Nb in Im-3m, randomly placed interstitial N atoms, 6.0 per 100 lattice sites, atoms at rest, averaged over directions; r2SCAN + Kubo-Greenwood on PBEsol geometries (remark: not checked against measurements); residual resistivity: 28.3 μΩ cm; residual resistivity per defect concentration: 4.7 μΩ cm per % of sites